Formula	Theory	d(Hf–N) at the transition state for the bond being cleaved [Å]	Imaginary frequency of the transition state (magnitude, rigid slab) [cm-1]	net QTAIM charge on the adsorbate in the transition state [e]	ZPVE correction to the forward barrier height [eV]
Hf(NH)F2* dissociation into HfF2* and NH* on the Hf/N-terminated HfN(100) surface	rev-vdW-DF2	3.46	137	-1.29	-0.04